First-principles data

When FeRuP4 in P2/m is calculated with r²SCAN, the net magnetic moment is 0.00 μB/atom.

When CsK2CuO2 in I4/mmm is calculated with HSE, the calculated band gap is 2.93 eV.

When gamma-FeHO2 in Cmc2_1 is calculated with GGA-PBE, the calculated least direct gap is 0.58 eV.

We ran r²SCAN on NaCl-type NPa and found that its net magnetic moment is 0.00 μB/atom.